DFT results

gaseous InI, name: indium monoiodide by ωB97M-V//ωB97X-D3(BJ) (remark: not checked against measurements) => vertical ionization energy 8.69 eV, adiabatic electron affinity Eea 0.68 eV
gas-phase dissociative electron attachment e⁻ + Al(acac) → Al⁻ + acac, acac: acetylacetonato by ωB97M-V//ωB97X-D3(BJ) (remark: not checked against measurements) => Eth (thermochemical, 0 K) 4.89 eV
4H-SiC in P63mc, B on Si's site next to a vacancy of C, 4H polytype, charge +1, C3v symmetry, local vibrational mode: the only one, mostly of atoms other than the defect's B, 2-fold degenerate, in a phonon gap by PBEsol at r2SCAN's lattice (remark: its lab check passed, but had no case like this) => harmonic wavenumber ν̃ 684 cm⁻¹
baddeleyite-type hafnium oxide, Au interstitial by hybrid DFT (HSE06) (remark: a further charge may be stable; a lower state may be missing; the carriers may be the host's own; this method missed its lab check) => maximum stable charge state 3 e, lowest stable charge state -1 e
amorphous SiO2 (OH/Si = 1/6, modeled as Si36O75H6), reaction Si-OH + NH3 → Si-NH2 + H2O of one molecule with one Si-OH bond, attack at Si with 4 O nearest neighbors, breaking a typical 1.61 Å bond to O, which has 1 H and 1 Si as neighbors and a bond angle of 125° by rev-vdW-DF2 on r2SCAN+rVV10 geometries (remark: the same calculation in r2SCAN+rVV10 missed its lab check on reaction energies; the glass is a bond-switching model) => reaction energy (relative to the gas-phase molecule and pristine glass, by-product in the gas phase, negative if exothermic) 0.48 eV
the gas-phase reaction SeCl(NiPr2) → SeCl + NiPr2 by r2SCAN-D4//PBE0-D3(BJ) (remark: not checked against measurements) => bond dissociation enthalpy at 298 K 214.1 kJ mol⁻¹
surface reaction MoCl4(a) → MoCl3(a) + Cl(a) on the Si termination of hexagonal MoSi2(10-11) by optB88-vdW//rev-vdW-DF2 (remark: the same calculation in rev-vdW-DF2 missed its lab check; the surface itself rearranges; the barrier may be too low, as DFT didn't follow the whole path) => forward activation barrier from the adsorbed reactant 0.01 eV, saddle-point energy with respect to the gaseous reactant -2.42 eV
gaseous Mo(NtBu)Br2⁺, doublet, cation of: dibromo(tert-butylimido)molybdenum by ωB97X-D3(BJ) => ZPE correction 3.521 eV
aqueous species ReO3(O2)⁻, roughly trigonal bipyramidal, singlet, ligand bound by 2 O; ligand, in any protonation state: peroxide by B3LYP-D4/C-PCM with no outer waters => vibrational zero-point energy 37.3 kJ mol⁻¹, coordination number of rhenium 5
SiO2(101) surface in the α-cristobalite phase with a silanol number of 4.9 OH/nm² (single silanols), etch step (*O)3SnF + HCl(g) → (*O)2SnClF···*OH (HCl adding across the Sn-O back bond; Sn in place of the reacting Si atom), 1.63 nm² surface cell by r2SCAN+rVV10 (remark: not checked against measurements) => adsorption energy E_ads before reaction (negative = exothermic) -0.50 eV, energy of reaction (infinitely separated reactants to product) -1.12 eV, ΔE_rxn (separated reactants → product, best site found) -1.30 eV
gas-phase reaction e + SF4Cl → SF3Cl + F⁺ + 2e by PBE0-D3(BJ)//ωB97X-D3(BJ) (remark: not checked against measurements) => Eth (thermochemical, 0 K) 19.39 eV
Pca2₁ Hf0.5Zr0.5O2 with 12.5% Dy on cation sites, compensated by vacancies on 3.12% of O sites, zero stress, one Hf14Zr14Dy4O62 SQS supercell, coherent switching, oxygen moving across the cation planes, Pbcm pathway by r2SCAN+rVV10 (remark: this method missed its lab check; real films switch at far lower fields) => ideal coercive field from the steepest point of the switching energy profile, forward 21.0 MV/cm, backward-switching intrinsic Ec, from the steepest gradient of the energy–polarization path 29.0 MV/cm
non-polar orthorhombic (Pbcn) HfO2 with Ca on 3.12% of the cation sites and compensating vacancies on 1.56% of the O sites, stress-free, one quasi-random Hf31CaO63 cell by HSE06 on r2SCAN+rVV10 geometries (remark: not checked against measurements) => ΔE vs. Pca2_1 21.8 meV per formula unit
reaction TiCl4* + H* → TiCl3* + HCl* on Si/Ti-terminated C54-TiSi2(131) (axes a < b < c) by harmonic transition-state theory on RPBE//rev-vdW-DF2 (remark: only an estimate, as no saddle converged; a reactant or product has no intact minimum) => log10 k_fwd (s⁻¹ per site, unit coverages) at 200 °C 5.7, log10 k_fwd (s⁻¹ per site, unit coverages) at 300 °C 7.1, log10 k_fwd (s⁻¹ per site, unit coverages) at 400 °C 8.1
aqueous Si(OH)3-SiH3 + H2O reaction assisted by HF (Si–Si cleavage in a cluster model of silicon), associative pathway, 3 additional explicit waters, etchant concentration 1 mol/L by PBE0-D3(BJ)/SMD//B3LYP-D4 (remark: this method missed its lab check) => complexation free energy at 25 °C (reactant complex minus separated reactants) 17.3 kJ mol⁻¹, ΔG(separated reactants → intermediate adduct) at 25 °C 69.8 kJ mol⁻¹, second transition-state free energy at 25 °C for silicon–silicon bond cleavage with 5 hydrogen transfers, referenced to infinitely separated reactants 101.9 kJ mol⁻¹, ΔG(separated reactants → product complex) at 25 °C -74.9 kJ mol⁻¹
gas-phase ligand exchange Ni(CH2CHCH2)Cp + Zn(C2H5)2 → Ni(C2H5)Cp + Zn(CH2CHCH2)(C2H5) by transition-state theory with Eckart tunneling on ωB97M-V//ωB97X-D3(BJ) (remark: not checked against measurements) => log10 of the high-pressure-limit rate constant (cm³ molecule⁻¹ s⁻¹) at 100 °C -21.9, log10 of the high-pressure-limit rate constant (cm³ molecule⁻¹ s⁻¹) at 200 °C -19.1, log10 of the high-pressure-limit rate constant (cm³ molecule⁻¹ s⁻¹) at 300 °C -17.8, log10 of the high-pressure-limit rate constant (cm³ molecule⁻¹ s⁻¹) at 400 °C -17.5
amorphous Al2O3, one H2 molecule, at one cell's bottleneck, in a ring of 5 Al and 5 O atoms, centred 1.83 Å from the nearest atom of the undisturbed glass, closest contact H to O 1.95 Å by rev-vdW-DF2 on r2SCAN+rVV10 geometries (remark: not checked against measurements; a learned potential made the glass) => overall permeation barrier along the optimal minimum-energy path (MEP) through the glass, referenced to the isolated gas species 2.06 eV, diffusion barrier (highest point on the lowest-barrier path through the glass, relative to the lowest-energy site) 1.80 eV
magnesium oxide in Fm-3m, shear plane (001), shear direction [110], remaining stresses zero by DFT (r2SCAN) => minimum eigenvalue of the acoustic tensor at 21% shear strain 18.1 GPa
second transition state in the aqueous cleavage of the Si-Si bond of SiH-Si at a corner of a ten-atom cage cut from silicon and capped with H, as on a (111) face (a cluster model of silicon) by HF2⁻, 3 further explicit waters, etchant at 1 mol/L, associative path; at this point: Si-Si breaks and H transfer by B3LYP-D4/C-PCM => length of the Si–Si bond to the leaving group 3.540 Å, abs(ν_imag) 96 cm⁻¹
amorphous mixed oxide of indium, gallium and zinc in the atomic proportions 10:1:1, In atom (neighbours O at 2.04, 2.06, 2.07 and 2.08 Å; nearest metal Ga at 2.93 Å; 2.25 Å from the defect) at an O vacancy (charge +1; the missing O was bonded to 3 In; nearest metals In at 2.0 Å, In at 2.2 Å, In at 2.3 Å, In at 3.1 Å and In at 3.6 Å) by DFT (r2SCAN) (remark: not checked against measurements; a learned potential made the glass; it may ionize in a larger cell; this method's Ga and In couplings were 30 to 70% too small in two measured radicals; the isotropic part lacks core polarization; this form is never the stable one in HSE06) => isotropic hyperfine parameter a for In-115 357 MHz, weakest principal hyperfine coupling to the indium-115 nucleus 337 MHz, second-strongest principal hyperfine coupling to the indium-115 nucleus 341 MHz, ¹¹⁵In HFCC (largest-magnitude principal component) 392 MHz
gaseous WF3⁻, triplet, anion of: tungsten trifluoride by PBE0-D3(BJ)//ωB97X-D3(BJ) (remark: the singlet is spin-contaminated, so the true gap is probably about twice this) => singlet energy relative to the triplet (without ZPE) 0.41 eV
surface reaction cyclo[C(CHCH3)CHCHCHCH](ads) → cyclo[C(CHCH2)CHCHCHCH](ads) + H(ads) on Rh(111) by harmonic transition-state theory on rev-vdW-DF2 (remark: this method missed its lab check on barriers) => log10(k1/s⁻¹), forward step, T = 200 °C 7.4, log10(k1/s⁻¹), forward step, T = 300 °C 8.3, log10(k1/s⁻¹), forward step, T = 400 °C 9.0, log10 kb (s⁻¹ per site, unit coverages) at 300 °C 6.5, log10 γ at 300 °C, γ = reaction probability per gas-surface collision 0.0
aqueous complex formation ([Zn(H2O)6]^2+ + HPO4^2- = [Zn(HPO4)(H2O)5] + H2O), ligand, in any protonation state: phosphate by r2SCAN-D4/SMD//B3LYP-D4 with no outer waters (remark: the same calculation in ωB97M-V/SMD missed its lab check; the method's mean absolute error on like measurements is 8.8 log units) => log10 of the complex formation constant at 25 °C 14.1
Pd2CaSi2 in I4/mmm, relaxed using the r2SCAN functional by r2SCAN + Boltzmann transport with a constant mean free path (remark: this method missed its lab check; a component's sign depends on the scattering that is assumed; the bands' parts of the mean Hall coefficient nearly cancel, so unequal scattering could change even its sign) => ordinary low-field Hall coefficient RH for B ∥ a at 295 K (negative for electrons) 0.431 ×10⁻¹⁰ m³/C, ordinary Hall coefficient R0 in the low-field limit (T = 295 K, H ∥ c, negative for electrons) 0.560 ×10⁻¹⁰ m³/C, ordinary Hall coefficient R0 in the weak-field limit at 295 K, averaged over directions (negative for electron-like carriers) 0.474 ×10⁻¹⁰ m³/C
aqueous [Hf(C2F3O2)(OH)3(H2O)2], distorted octahedral, singlet, ligand bound by 1 carboxyl O; ligand, in any protonation state: trifluoroacetate by B3LYP-D4/C-PCM with no outer waters => highest harmonic vibrational frequency 3848 cm⁻¹
interstitial O in amorphous InGaZnO4 (cooled at 270 K/ps), at a site where it rests at charge 0 as a peroxide ion, with O bonded to Zn at 1.94 Å, Zn at 1.98 Å, and O bonded to Zn at 1.93 Å, In at 2.15 Å by HSE06 (relaxed in HSE06) (remark: a learned potential made the glass; not checked against measurements, and a related check on crystals missed; the RPA puts such levels lower in energy; one site in one model) => E_CBM - E(0/2-) 0.73 eV
gaseous SeH(OtBu)⁻, doublet, anion of: (tert-butoxo)hydridoselenium by ωB97X-D3(BJ) => ZPE correction 3.552 eV
reaction SiCl2(PH3)(g) + e⁻ → SiCl2⁺(g) + PH3(g) + 2e⁻ by r2SCAN-D4//ωB97X-D3(BJ) (remark: not checked against measurements) => Eth (thermochemical, 0 K) 9.74 eV
aqueous conversion of [CrCl2(OH)2(H2O)2]⁻ (octahedral, quartet) to [CrCl2(OH)2(H2O)]⁻ (square pyramidal, quartet), balancing H2O in the liquid state by ωB97M-V/SMD//B3LYP-D4 with no outer waters (remark: not checked against measurements) => ΔG⦵ at 25 °C 22.2 kJ mol⁻¹
gaseous CrBr, name: chromium monobromide by B2GP-PLYP-D3(BJ)//ωB97X-D3(BJ) (remark: not checked against measurements) => vertical ionization energy 8.29 eV, adiabatic ionization energy 8.23 eV, vertical EA 1.04 eV
Mo(HCl)(NH)Cl bound to the (001) face of β-Mo2N terminated by both molybdenum and nitrogen by rev-vdW-DF2 (remark: some starts fell apart, so it may be short-lived) => minimum Mo-Mo bond length between adsorbate and surface 2.67 Å, nearest-neighbour Cl_ads–Mo_surf distance 2.51 Å, nearest-neighbour N_ads–Mo_surf distance 2.03 Å, longest intra-adsorbate Mo-Cl bond length 2.71 Å, r(Cl–H) within the adsorbate 1.30 Å, r(Mo–N) within the adsorbate 1.88 Å
wurtzite aluminum nitride, Li–H complex (Li_Al–H_i), lowest-energy structure taken separately for each charge by DD-r2SCAN (remark: not checked against measurements) => relaxation volume ΔV_rel of the 0 charge state 5.8 Å³, slope of the defect formation energy versus biaxial strain in the (001) plane (tensile positive) for charge state 0 -108 meV/%, strain derivative of the defect formation energy for uniaxial stress along [100] (tensile strain positive), charge state 0, minimum over defect orientations -59 meV/%, strain derivative of the defect formation energy for uniaxial stress along [100] (tensile strain positive), charge state 0, maximum over defect orientations -28 meV/%